We ran SevenNet-l3i5 (machine-learned potential) on MgGeN₂ in P3m1 (+1.5% isotropic strain within the (0001) plane) and found that its energy relative to the unstrained cell is 5.130 meV/atom and its mean in-plane stress, positive in tension is 4.314 GPa.
We ran LDA on cubic ZnS (+1.2% isotropic strain within the (001) plane) and found that its energy relative to the unstrained cell is 1.678 meV/atom and its mean in-plane stress, positive in tension is 1.183 GPa.
We ran GGA-PBEsol on ceria (CeO₂) in Fm-3m (biaxially strained by +2% in the (001) plane, cell otherwise fixed) and found that its energy relative to the unstrained cell is 13.63 meV/atom and its mean in-plane stress, positive in tension is 8.554 GPa.
When hexagonal WC in P-6m2 (biaxially strained by +2.25% in the (10-10) plane, cell otherwise fixed) is calculated with CHGNet 0.3.0 (machine-learned potential), the energy relative to the unstrained cell is 18.40 meV/atom and the mean in-plane stress, positive in tension is 13.33 GPa.
When cubic BP (biaxially strained by +1.5% in the (110) plane, cell otherwise fixed) is calculated with PET-OMAD-S (machine-learned potential), the energy relative to the unstrained cell is 6.578 meV/atom and the mean in-plane stress, positive in tension is 5.903 GPa.
We ran PET-OMAD-S (machine-learned potential) on rock-salt CaTe in Fm-3m (-2% isotropic strain within the (111) plane) and found that its energy relative to the unstrained cell is 5.638 meV/atom and its mean in-plane stress, positive in tension is -1.448 GPa.
When brucite MgH2O2 in P-3m1 (+3.6% shear strain between [11-20] and [1-100]) is calculated with r²SCAN+D3(BJ), the energy relative to the unstrained cell is 2.078 meV/atom and the shear stress is 2.388 GPa.
We ran PET-MAD-S 1.6 (machine-learned potential) on La₂O₂Se in P-3m1 (under uniaxial strain of +0.75% in the [0001] direction) and found that its energy relative to the unstrained cell is 0.360 meV/atom and its uniaxial stress, positive in tension is 0.747 GPa.
We ran PBEsol+D3(BJ) on Al₂BAs₃ in P3m1 (+2.4% shear, axes [1-100] and [0001]) and found that its energy relative to the unstrained cell is 1.325 meV/atom and its shear stress is 0.907 GPa.
When ordered Cd₀.₅Zn₀.₅S in P-4m2 (biaxially strained by +2.4% in the (001) plane, cell otherwise fixed) is calculated with GGA-PBEsol, the energy relative to the unstrained cell is 9.315 meV/atom and the mean in-plane stress, positive in tension is 3.187 GPa.
We ran GGA-PBEsol on wurtzite InN in P63mc (+1% uniaxial strain along [0001], other dimensions held) and found that its energy relative to the unstrained cell is 1.028 meV/atom and its uniaxial stress, positive in tension is 2.186 GPa.
When zinc-blende GaSb (under uniaxial strain of +2.25% in the [111] direction) is calculated with PET-MAD-S 1.6 (machine-learned potential), the energy relative to the unstrained cell is 3.971 meV/atom and the uniaxial stress, positive in tension is 1.969 GPa.
We ran CHGNet 0.3.0 (machine-learned potential) on rock-salt BaS (-0.8% isotropic strain within the (110) plane) and found that its energy relative to the unstrained cell is 0.647 meV/atom and its mean in-plane stress, positive in tension is -0.407 GPa.
We ran r²SCAN on ScAuGe in P6₃mc (biaxially strained by -4.5% in the (0001) plane, cell otherwise fixed) and found that its energy relative to the unstrained cell is 86.34 meV/atom and its mean in-plane stress, positive in tension is -18.51 GPa.
We ran WC on cubic SrF2 in Fm-3m (+1.5% biaxial strain in the (110) plane) and found that its energy relative to the unstrained cell is 2.653 meV/atom and its mean in-plane stress, positive in tension is 1.792 GPa.
We ran MACE-MPA-0 (machine-learned potential) on rhombohedral Sb in R-3m (under uniaxial strain of -0.5% in the [1-100] direction) (remark: doubtful: it relaxed to a cell whose proportions differ from the given one's by over 8%) and found that its energy relative to the unstrained cell is 0.108 meV/atom and its uniaxial stress, positive in tension is -0.216 GPa.